formula  space group  case  method  remark  result
InGeSbS  P3m1  on the lattice of InGeAsS  mBEEF  -  calculated E_g^dir 0.954 eV
HfTiNi2W2  Imm2  -  TASK  -  mean density of states in a window of roughly ±0.2 eV centred on E_F 1.084 states/eV per atom
BeMg3Te4  Cm  uniaxially strained by -1.5% along [010], zero transverse strain  CAM-B3LYP  -  calculated E_g^dir 5.959 eV
montroydite (mercury(II) oxide)  -  (001) plane strained biaxially by +2%  HSE06+D3  -  lowest ω_opt(Γ) (< 0 if imaginary) 35.73 cm⁻¹
CaThF6  Fm-3m  -  r2SCAN+D3(BJ)  -  volume 22.5 Å³/atom
NiAs-type SnCu  -  shear strain of +1.5% between the [0001] and [11-20] directions  HSE06 hybrid DFT  -  calculated energy gap 0.00 eV
LaNiAs  P63/mmc  -  r2SCAN meta-GGA  -  calculated energy gap 0.00 eV
MgHg2Te3  Imm2  -  DD-RSH-CAM  -  calculated energy gap 1.13 eV
RbGeSbBr6  P312  uniaxially strained by +2% along [0001]  r2SCAN+D3(BJ)-ATM  -  one-third of the trace of the high-frequency dielectric tensor 3.759; orientationally averaged refractive index in the long-wavelength limit 1.939; optical anisotropy Δn (n_e − n_o) -0.308
CaAg3B  P-6m2  -  MACE-MPA-0 (machine-learned potential)  -  isotropic shear modulus μ (Hill approximation) 17.68 GPa; VRH-averaged elastic modulus E 48.37 GPa; elastic stiffness c11 104.1 GPa; elastic stiffness c12 46.11 GPa; elastic stiffness c13 41.35 GPa; elastic stiffness c33 86.14 GPa
Ti2ZrN3  I4/mmm  -  PET-OMAD-S (machine-learned potential)  -  bulk elastic modulus 249 GPa
KNa2SbSe3S  Cm  -  PET-MAD-S 1.6 (machine-learned potential)  -  volume 28.0 Å³/atom
Ti3NbN2  Imm2  -  PET-OMat-S (machine-learned potential)  -  lowest ω_opt(Γ) (< 0 if imaginary) 169.1 cm⁻¹
NaLi2BrI2  I4/mmm  at p = 2 GPa  DFT (PBEsol)  without LO-TO splitting  top zone-centre optical mode 206 cm⁻¹
TiAuGa  F-43m  -  GW (G₀W₀@r2SCAN)  -  calculated E_g^dir 1.543 eV
BaSrScTaO6  Cm  -  MACE-MPA-0+D3(BJ) (machine-learned potential)  without LO-TO splitting  top zone-centre optical mode 802 cm⁻¹
CdLa2  Cmcm  -  r2SCAN meta-GGA  without LO-TO splitting  top zone-centre optical mode 106 cm⁻¹
Cs4Pt2S2TeSe  Cm  -  PET-OMAD-S (machine-learned potential)  -  volume 31.0 Å³/atom
Sc6Sn2SiTe3  C2/m  at p = 1.5 GPa  HSEsol+SOC  -  mean density of states in a window of roughly ±0.4 eV centred on E_F 0.177 states/eV per atom
Cu3Sn  P63/mmc  -1% biaxial strain in the (0001) plane  r2SCAN+SOC  -  average in-plane normal stress (+ tensile, − compressive) -1.846 GPa
YRu2Ga2C  P4/mmm  -  optPBE-vdW  -  mean density of states in a window of roughly ±0.2 eV centred on E_F 0.527 states/eV per atom
ZrAuAl  P6_3/mmc  uniaxially strained by +1.5% along [11-20]  r2SCAN meta-GGA  -  volume 18.5 Å³/atom
GaBr2I  C2/m  at 1 GPa  rVV10  -  volume 34.1 Å³/atom
In2P2S2Te3Se3  P1  -  r2SCAN meta-GGA  -  volume 31.0 Å³/atom